Formula, Symmetry, System, Theory, Remark, Result
Ga4Ir2Sc, R-3m, -, rVV10, -, cell volume per atom 16.9 Å³ per atom
TaS2 (tantalum disulphide), R-3m, -0.8% biaxial strain in the (0001) plane, r2SCAN+D3(BJ), -, calculated VBM–CBM gap 0.00 eV
Cu2Si, Fm-3m, -, DFT-HSE06, -, single-crystal elastic constant C44 41.50 GPa; Poisson's ratio (Hill) 0.365; longitudinal sound velocity v_l (polycrystalline) 5.076 km s⁻¹; transverse wave speed c_T in a polycrystalline solid 2.340 km s⁻¹; Debye temperature from elastic constants 324.6 K
Y4Ba3O9, R-3, -, DFT-PBEsol, -, single-crystal elastic constant C13 63.20 GPa; single-crystal elastic constant C33 213.8 GPa; single-crystal elastic constant C44 39.15 GPa; Poisson's ratio (Hill) 0.308; longitudinal sound velocity v_l (polycrystalline) 5.631 km s⁻¹; transverse wave speed c_T in a polycrystalline solid 2.967 km s⁻¹
Sr2Ge3Al, P-6m2, -, DFT-r2SCAN, -, isotropically averaged Drude plasma energy 4.322 eV; Drude plasma frequency for light polarized in the basal plane 4.902 eV; intraband plasma energy for polarisation parallel to the c axis 2.823 eV; direction-averaged resistivity scaling figure of merit (ρ_0λ) 19.59 10⁻¹⁶ Ω m²; resistivity–mean free path product in the basal plane 15.71 10⁻¹⁶ Ω m²; ρ_0 × λ (∥ c) 38.71 10⁻¹⁶ Ω m²
In2ScLa5N2, I4/mmm, -, PET-OMat-S (machine-learned potential), -, Debye temperature from elastic constants 289.9 K
RbC2N2Br, C2/m, -, TASK, -, calculated VBM–CBM gap 6.53 eV
Ca2BaO3, Immm, on the lattice of BaSr2O3, DFT (LDA), without LO-TO splitting, highest phonon wavenumber at q = 0 (without LO–TO splitting) 336 cm^-1
Hg4S2SeTe, Cm, -, DFT-HSE06, -, calculated VBM–CBM gap 0.00 eV
V3Se, Pm-3n, on the lattice of Nb3Se, MS-PBEl, -, density of states within about 0.2 eV of the Fermi energy 0.858 states/eV per atom
LaRh, P21/m, -, HSE12+SOC, -, density of states within about 0.4 eV of the Fermi energy 0.316 states/eV per atom
HfSc2N2, R-3m, -, rVV10, -, cell volume per atom 14.4 Å³ per atom
Cu2La2GeSi, P4mm, on the lattice of La2Ru2GeSi, DFT-r2SCAN, -, 300 K lattice-scattering resistivity in the basal plane 41.91 uOhm cm; c-axis electron-phonon resistivity at 300 K 210.4 uOhm cm; λ 0.234; electron mean free path at 300 K 8.854 nm
Zn2PtNiSr, Cmcm, -, DFT-HSE06, -, cell volume per atom 18.9 Å³ per atom
Ag5Sr, P6/mmm, -1.5% biaxial strain in the (11-20) plane, DFT-r2SCAN, -, lattice strain Δd/d_0 of the (11-20) planes 1.881 %
AlB2N3, P63mc, at 12 GPa, DFT-HSE06, -, calculated VBM–CBM gap 5.23 eV